Simulation summary

[r2SCAN ΔSCF on r2SCAN+rVV10 geometries] clean Cu2O(111) slab, surface Cu atom (bonded to 2 O; 0.7 Å below the surface's top heavy atom; one of 12 alike) (remark: its lab check passed, but had no case like this; another termination may be more stable; the surface is metastable, as it has a lower form; less sure for a transition metal in a compound): Cu 2p3/2 XPS shift due to initial-state effects, measured from the substrate's own peak = 0.26 eV